{"compound": "P on C's site with added H near the interface of SiO2 on 4H-SiC(11-20)", "system": "2.1 Å into the 4H-SiC from interface 1", "method": "TASK", "remark": "one site in one model; a metastable level in HSE06; the same calculation in HSE06 missed its lab check", "(-1/-2) charge transition level above the VBM of 4H-SiC [eV]": 2.54}